Computed values

PBEsol on HSE06 geometries predicts that Ti-site Mn (Mn_Ti) in antiferrodistortive SrTiO₃ (charge -1, spin 2, about C1 symmetry, nucleus: Mn with 6 O at 1.92 to 2.10 Å, part of the defect and with the most spin) (remark: transition-metal guests' couplings missed their lab check; some of the distortion may be the host's own; the orbital term is left out, and may be large) has an isotropic ⁵⁵Mn hyperfine coupling a of -113 MHz and an axial ⁵⁵Mn hyperfine coupling b (A∥ = a + 2b) of 28.9 MHz.

r2SCAN+rVV10 on r2SCAN geometries gives an Ir atom dissolved interstitially in amorphous TiO₂ (EF = E_CBM − Eg/2) (remark: not checked against measurements; a learned potential made the glass) a most stable charge state of 3 e.

r2SCAN with semicore states gives an O atom (bonded to 4 In at 2.13 to 2.31 Å) in a-InGaZnO (In:Ga:Zn = 3:1:1) (quenched structure 8, no defects) (remark: such values missed their lab check; a learned potential made the glass) a quadrupole coupling C_Q of ¹⁷O of -2.98 MHz.

r2SCAN + one-dimensional multiphonon theory with HSE06 coupling gives Ga-site Sb (Sb_Ga) in β-Ga₂O₃ (Ga site surrounded by 6 O atoms averaging 2.00 Å away, m_tot(q = +2) = 0 μB, m_tot(q = +1) = 1 μB) (remark: one charge is never the lowest (negative U); from an extrapolated curve; near or past the s-wave limit, so it only shows fast capture; such values missed their lab check badly, and real capture can be far faster) a direct multiphonon capture cross-section at 300 K (electron capture at charge +2) of 9.5e-14 cm².

harmonic transition-state theory on rev-vdW-DF2 gives Hf(NH₃)Cl* → Hf(NH₂)Cl* + H* on Hf/N-terminated HfN(100) (remark: this method missed its lab check on barriers; the barrier may be too low, as DFT didn't follow the whole path) a log10 of the forward rate constant in s⁻¹ (200 °C) of 10.7, a log10 of the forward rate constant in s⁻¹ (300 °C) of 11.0, a log10 of the forward rate constant in s⁻¹ (400 °C) of 11.1 and a log10 of the backward rate constant in s⁻¹ (300 °C, per site at unit coverages) of -5.0.

RPBE//rev-vdW-DF2 predicts that the reaction Al(CH3CH(CH2)CH3)2(iPr-amd)* → Al(CH3CH(CH2)CH3)2* + iPr-amd* on Al/Cu-terminated θ-CuAl2(101) (iPr-amd: N,N'-diisopropylacetamidinate) (remark: the surface itself rearranges; the reactant is unbound in this method, so this means little) has an activation barrier from the adsorbed reactant of 0.31 eV.

G0W0@ωB97X-D3(BJ)//ωB97X-D3(BJ) gives gaseous Mo(iPrCp)2H (name: hydridobis(isopropylcyclopentadienyl)molybdenum) (remark: not checked against measurements) a binding energy of occupied level 19 (counted from the highest, with levels of like energy grouped) of 15.3 eV, a binding energy of occupied level 20 (counted from the highest, with levels of like energy grouped) of 16.6 eV, a binding energy of occupied level 21 (counted from the highest, with levels of like energy grouped) of 17.5 eV, a binding energy of occupied level 22 (counted from the highest, with levels of like energy grouped) of 17.8 eV, a binding energy of occupied level 23 (counted from the highest, with levels of like energy grouped) of 19.5 eV and a binding energy of occupied level 24 (counted from the highest, with levels of like energy grouped) of 22.1 eV.

ωB97X-D3(BJ) gives the vapor-phase conversion of PtH(CH₃)(CO)₂ and SiH₄ into PtH₂(CO)₂ and SiH₃CH₃ by exchange of ligands a reaction entropy at 298 K and 1 bar of 7.9 J/(mol K) and a zero-point contribution to the reaction enthalpy of 1.7 kJ/mol.